DFT results

When a dilute Ca solute on Nb's site in rock-salt NbC (space group Fm-3m) is calculated with r2SCAN meta-GGA, the ΔH_soln (at solute saturation) is 1.30 eV and the solute relaxation volume is 4.9 Å³ per solute atom.

When C on P's site in MgCuP (space group Pnma) (in the growth that favours it most) is calculated with r2SCAN with HSE06 band edges, the formation energy ΔEf with the Fermi level at the center of the bandgap is 2.92 eV.

We ran r2SCAN with HSE06 band edges on a Pr_Mg center in MgS (space group F-43m) (remark: further charges may be stable) and found that its E_ZPL (hole capture, initial charge 0) is 3.58 eV, its reorganization energy for hole capture by the q = 0 defect is 0.59 eV, its mean phonon energy ħω for hole capture at q = 0 is 31 meV, its Huang–Rhys factor (lower bound) for hole capture in the 0 charge state is 18.8, its classical barrier for nonradiative hole capture in charge state 0 is 3.83 eV and its peak emission energy Eem for hole capture at charge 0 (if radiative) is 3.00 eV.

We ran r2SCAN meta-GGA on the (201) surface of Tb2Cu2In (space group P4/mbm) (Cu-terminated, with Tb beneath) and found that its scalar surface stress ½ Tr f (positive if tensile) is 0.8 N/m.

When the (10-11) surface of Zr2Co3Ir (space group R-3m) (terminated by a half layer of Zr, with Co beneath and, on the other side, terminated by a half layer of Zr, with Co2Ir beneath) is calculated with r2SCAN meta-GGA, the average surface energy is 2.45 J m⁻² and the mean surface stress (fxx + fyy)/2 (tension positive) is 2.6 N/m.

When the (100) surface of MnGa2S4 (space group I-4) (terminated by a half layer of S, with a half layer of S and MnGa2 beneath, from the bulk band edges) is calculated with r2SCAN meta-GGA, the electron affinity χ is 4.51 eV.

When the random-alloy phase of Mo(S0.936O0.064)2 (space group R3m) is calculated with HSE06 hybrid DFT, the conduction band edge near k = (0.18, 0.18, 0) relative to the VBM is 1.57 eV.

We ran r2SCAN with HSE06 band edges on Rb vacancy in RbNdMo2O8 (space group Pbcn) (remark: further charges may be stable; 4f levels left out) and found that its acceptor ionization energy (0/−) is 1.28 eV and its transition level ε(0/−) measured down from the CBM is 3.85 eV.

When PuSbI6 (space group C2) is calculated with HSE06 hybrid DFT, the calculated energy band gap of an isolated layer is 2.72 eV.

When Ge on P's site in BaCuSi2P3 (space group P21/m) (site 4f at 0.38 0.55 0.25, in the growth that favours it most) is calculated with r2SCAN with HSE06 band edges (remark: further charges may be stable), the formation energy at the VBM for charge state 0 is 1.25 eV and the formation energy at the VBM for charge state -1 is 1.75 eV.

We ran r2SCAN+rVV10 on TaNbSe (space group P4/nmm) and found that its nearest-neighbour bond length d(Nb–Se) is 2.66 Å and its nearest-neighbour bond length d(Ta–Se) is 2.82 Å.

We ran r2SCAN meta-GGA on the (010) surface of α-Mg2V2O7 (terminated by O (out of MgO5), with V, O, MgO4 (out of MgO5) and Mg beneath) and found that its outward relaxation of surface O atoms relative to the slab center is 0.34 Å.

We ran HSE06 hybrid DFT on the (001) surface of Cr2P5O16 (space group P2/c) (O-terminated, with O and P beneath, from the bulk band edges) and found that its ionization energy is 9.05 eV.

When Pb on Bi's site in Bi2Si2O7 (space group C2/m) is calculated with r2SCAN with HSE06 band edges, the transition level ε(+/0) measured from the VBM is 0.84 eV, the donor ionization energy (+/0) is 2.64 eV, the acceptor ionization energy (0/−) is 0.95 eV and the transition level ε(0/−) measured down from the CBM is 2.53 eV.

We ran r2SCAN+U on the (100) surface of Cu2Mn3O8 (space group C2/m) (Cu-terminated, with 2 O beneath, from the bulk band edges) and found that its ionization energy is 6.34 eV.

We ran r2SCAN with HSE06 band edges on a C_Si center in Ba2AgSi3 (space group Fddd) (site 16f at 0.12 0.47 0.12, in the growth that favours it most) and found that its formation energy ΔEf with the Fermi level at the center of the bandgap is 1.98 eV.

When a Li_Mg center in Ca2MgWO6 (space group P21/c) is calculated with r2SCAN with HSE06 band edges, the PL band width W(300 K) for electron capture by the 0 state is 0.75 eV.

When the (103) surface of ErMn2Si2 (space group I4/mmm) (ending in Mn over Si) is calculated with r2SCAN meta-GGA, the γ_surf is 1.61 J m⁻².

We ran r2SCAN meta-GGA on the (101) surface of andalusite-type Al2GeO5 (O-terminated, with O and AlGe beneath, from the bulk band edges) and found that its electron affinity χ is 3.48 eV.

When the (10-11) surface of hexagonal TaB2 (B-terminated, with Ta beneath) is calculated with r2SCAN meta-GGA, the scalar surface stress ½ Tr f (positive if tensile) is 5.6 N/m.

We ran r2SCAN with HSE06 band edges on Ti vacancy in Ba3Ti2O7 (space group Fmm2) (remark: further charges may be stable) and found that its 0–0 transition energy for electron capture starting from charge state -3 is 2.16 eV, its relaxation energy for electron capture in charge state -3 is 0.70 eV, its average vibrational quantum for electron capture by a centre of charge -3 is 39 meV, its lower bound on the Huang–Rhys factor S for electron capture in charge state -3 is 17.7, its classical CC-diagram barrier to nonradiative electron trapping by a defect of charge -3 is 0.77 eV and its PL peak position for radiative electron capture by the -3 charge state is 1.47 eV.

We ran r2SCAN+rVV10 with HSE06 band edges on a Mg_In center in In2Se2S (space group C2/m) (site 4i at 0.34 0 -0.0) (remark: further charges may be stable; The perfect crystal gains by a distortion that a defect or a carrier set off in another calculation, so it is probably unstable at 0 K, and these numbers are for the undistorted form) and found that its acceptor ionization energy (0/−) is 0.51 eV and its transition level ε(0/−) measured down from the CBM is 1.48 eV.

We ran r2SCAN meta-GGA on the (10-11) surface of Ti3Ru4Zn (space group R-3m) (terminated by a half layer of Zn, with Ru beneath) and found that its work function φ is 4.17 eV.

When the (010) surface of AgCuGeSe3 (space group Cc) (terminated by a half layer of Ag2Se2, with CuGe beneath) is calculated with r2SCAN meta-GGA, the γ_surf is 0.37 J m⁻².